DFT results

* ScY3P4 (space group P2/c): r²SCAN reflectance at 450 nm 36 %, reflectance at 550 nm 37 %, reflectance at 633 nm 38 %, reflectance at 650 nm 38 %